{"formula": "Zr2N2Po", "sg": "C2/c", "xc": "r2SCAN", "net magnetization [Bohr magnetons per atom]": 0.00}
{"formula": "tetragonal Mn2B", "sg": "I4/mcm", "xc": "r2SCAN", "net magnetization [Bohr magnetons per atom]": 0.02}
{"formula": "Y10Pt5Bi", "sg": "P4/nbm", "xc": "r2SCAN", "remark": "the magnetic order is undecided", "net magnetization [Bohr magnetons per atom]": 0.06}
{"formula": "orthorhombic WBaS4", "sg": "No. 62", "xc": "r2SCAN+rVV10", "net magnetization [Bohr magnetons per atom]": 0.00}
{"formula": "NaMoAs", "sg": "P21/m", "xc": "r2SCAN+rVV10", "net magnetization [Bohr magnetons per atom]": 0.00}
{"formula": "tetragonal Ta5Ge3", "sg": "No. 99", "xc": "r2SCAN", "net magnetization [Bohr magnetons per atom]": 0.05}
{"formula": "tetragonal Pd3Lu4", "sg": "No. 139", "xc": "r2SCAN+rVV10", "net magnetization [Bohr magnetons per atom]": 0.00}
{"formula": "monoclinic TcMo11Zr5SbO48", "sg": "No. 8", "xc": "r2SCAN+rVV10", "net magnetization [Bohr magnetons per atom]": 0.00}